Calculated properties

Within r2SCAN+rVV10, LaWO3N (Cc) is found to have a magnetic moment per atom of 0.00 μB/atom.

CrSi2N4 (P6_3/mmc) was studied in r²SCAN, where its magnetic moment per atom equals 0.00 μB/atom.

Within GGA-PBEsol, K3In7Cl10 (P1) is found to have a magnetic moment per atom of 0.00 μB/atom.

Within r²SCAN, Li4CuZnO4 (Pmm2) is found to have a magnetic moment per atom of 0.00 μB/atom.

nickel cyanamide (R-3m) was studied in r2SCAN+rVV10, where its magnetic moment per atom equals 0.00 μB/atom.

Within r2SCAN+rVV10, Cs4CoH6 (Im-3m) is found to have a magnetic moment per atom of 0.00 μB/atom.

Cr2OCl2 (C2/m) was studied in r2SCAN+rVV10, where its magnetic moment per atom equals 0.00 μB/atom.

Within r²SCAN, zirconium sulfocarbide (P-6m2) is found to have a magnetic moment per atom of 0.00 μB/atom.

Within r²SCAN, KPd5As3 (Cmcm) is found to have a magnetic moment per atom of 0.00 μB/atom.

Ba3PtCd5 (C2) was studied in r²SCAN, where its magnetic moment per atom equals 0.00 μB/atom.

Na2BaTa2O7 (I4mm) was studied in r²SCAN, where its magnetic moment per atom equals 0.00 μB/atom.

CsTi2F9 (P4/mmm) was studied in r²SCAN, where its magnetic moment per atom equals 0.00 μB/atom.

Within r2SCAN+U, MnFe(PO4)2 (Pmc21) is found to have a magnetic moment per atom of 0.00 μB/atom.

stannic selenide (Fd-3m) was studied in GGA-PBE, where its magnetic moment per atom equals 0.00 μB/atom.

Li2RhGa2 (R-3m) was studied in r²SCAN, where its magnetic moment per atom equals 0.00 μB/atom.

Within r²SCAN, MgZnPo2 (P-4m2) is found to have a magnetic moment per atom of 0.00 μB/atom.

Cr4Mn3As3 (I4/mmm) was studied in GGA-PBE, where its magnetic moment per atom equals 0.00 μB/atom.

Within r2SCAN+rVV10, PbReO4F (P2_1) is found to have a magnetic moment per atom of 0.00 μB/atom.

CdSc(CO3)2 (R-3) was studied in r²SCAN, where its magnetic moment per atom equals 0.00 μB/atom.

Rb7Mn2F11 (Cmmm) was studied in r2SCAN+U, where its magnetic moment per atom equals 0.00 μB/atom.

LiZn4As3 (R-3m) was studied in GGA-PBE, where its magnetic moment per atom equals 0.00 μB/atom.

CaYIr4Ge4 (P4/mmm) was studied in r²SCAN, where its magnetic moment per atom equals 0.00 μB/atom.

CsAuS (Cmcm) was studied in r²SCAN, where its magnetic moment per atom equals 0.00 μB/atom.

Within r²SCAN, calcium yttrium aluminate (Cmc2_1) is found to have a magnetic moment per atom of 0.00 μB/atom.